Simulation summary

geminal-silanol-terminated α-quartz SiO2(0001) (9.7 OH nm⁻²), etch step (*O)2SiF(OH) + HF(g) → (*O)2SiF2 + H2O(g) (HF replacing OH), 1.44 nm² surface cell / r²SCAN+rVV10 / vacuum-aligned HOMO level of the starting slab -8.19 eV / vacuum-referenced lowest unoccupied eigenvalue of the slab prior to the step -1.93 eV / outward dipole moment of the cell at the TS relative to the unreacted surface -0.07 e Å
SiH3Cl adsorbed on bare cubic TaN(100), distorted, coverage 0.65 per nm², reacted: split into SiH2 (on N and Ta), H (on Ta) and Cl (on Ta), 1 Si-H and 1 Si-Cl bonds opened / RPBE (remark: the same calculation in r2SCAN+rVV10 missed its lab check; the thin slab distorts; the surface is metastable, as it has a lower form; other products may be lower) / reactive adsorption energy relative to the gas-phase molecule (negative = exothermic) -1.36 eV
gas-phase reaction AlMeCl2(NCMe) → AlMeCl2 + MeCN, NCMe: acetonitrile / PBE0-D3(BJ) / d_reactant(Al-N), leaving ligand 2.002 angstrom / Wiberg-Mayer bond order to the leaving group (total) 0.42 / relaxed stretching force constant of the bond being broken 112 N/m / sum of Bader atomic charges over the leaving ligand in the reactant 0.01 e / electronic dissociation energy to unrelaxed fragments 131 kJ/mol
InGaZnO4 (amorphous, low density, 4.75 g/cm³), H atom (of a hydroxyl; nearest O at 0.968 and 2.42 Å; its O has Zn at 2.07 Å (which has 5 O), In at 2.09 Å (4 O)) at an O vacancy holding two H (charge +2; as one H on metal and a hydroxyl; the missing O was bonded to 2 In, 1 Ga and 1 Zn; nearest metals Zn at 2.0 Å, Ga at 2.1 Å, In at 2.6 Å, In at 2.7 Å and Ga at 3.3 Å) / LAK on r²SCAN geometries (remark: such values missed their lab check, which had only other elements; a learned potential made the glass) / NQCC C_Q for ²H 0.299 MHz / quadrupole asymmetry parameter η 0.09